When rhombohedral InBN2 [R32] (at a pressure of 4 GPa) is calculated with rev-vdW-DF2, the density of states within about 0.4 eV of the Fermi level is 0.125 states/eV per atom.
When 3R-WS2 [R3m] (at 4.5 GPa) is calculated with PBE+D3(BJ), the change in volume is -6.327 %.
When Mg2CdZn5Se8 [R3m] (-1% biaxial strain in the (0001) plane) is calculated with GGA-PBEsol, the mean electron effective mass is 0.11 electron masses.
When rhombohedral ordered LiTa0.5Nb0.5O3 [R-3] (-3.6% uniaxial deformation along [0001]) is calculated with GGA-PBEsol, the lowest optical phonon at the zone centre (negative if imaginary) is -112.2 cm⁻¹, the mean electronic relative permittivity is 5.918, the long-wavelength refractive index (mean over directions) is 2.433 and the birefringence (extraordinary less ordinary index) is 0.051.